Calculated properties

wurtzite-derived GeMgN2, Sn_Ge center, 1 in every 8 substituted
functional: HSE06
substitution energy: 1.32 eV

AgSnGeSe4 [C2]
functional: PBEsol
volume: 28.3 Å³ per atom

Ga5In2Sb7 [P1]
functional: PBEsol
calculated gap between filled and empty levels: 0.000 eV

Hg4SSeTe6Zn4 [Cm]
functional: Stillinger-Weber (force field)
transverse speed of sound in a polycrystal: 1.608 km/s
elastic Debye temperature: 174.7 K

Ca2GaPt4Zn3 [P-4m2], neutral V_Pt center (site 1 of 3), 30-atom supercell, referenced to the pure elements
functional: r²SCAN
formation energy: 1.68 eV

Sc4Ir2Rh [R-3m], (0001) surface, 14.6 Å film
functional: HSE12s
calculated band gap: 0.00 eV

Sc2SeSi [Cmcm], (110) surface, 7.6 Å thick film
functional: HSE06
work function: 2.63 eV

beta-PtO2 [Pnnm], (001) surface, 6.3 Å film
functional: SevenNet-0 (machine-learned potential)
surface energy: 1.42 J/m²

A15 IrTi3, Ga_Ti center, 1 in every 24 substituted
functional: LDA
density of states within about 0.4 eV of the Fermi level: 1.282 states/eV per atom

ScPtGe [Pnma]
functional: HSE06
density of states within about 0.4 eV of the Fermi level: 0.304 states/eV per atom

padmaite (BiPdSe)
functional: PBEsol
volume: 22.1 Å³ per atom

AlGaIn2O6 [P1], neutral V_In center (4-fold site), 30-atom supercell, referenced to the pure elements
functional: PBEsol
remark: doubtful: two programs disagree under PBEsol
formation energy: 7.57 eV

NbO5Se [P1]
functional: PBEsol
calculated widest gap near the Fermi level: 2.734 eV
calculated gap between filled and empty levels: 2.734 eV

Cu3Pd4Pt [Pmma], neutral V_Pd center (site 2 of 2), 32-site supercell
functional: BEEF-vdW
density of states within about 0.4 eV of the Fermi level: 0.944 states/eV per atom

Cl3LiMn [R-3]
functional: HSE06
calculated band gap: 5.02 eV

TlHSnF6 [P1]
functional: DD-RSH-CAM
calculated widest gap near the Fermi level: 7.679 eV
calculated gap between filled and empty levels: 7.679 eV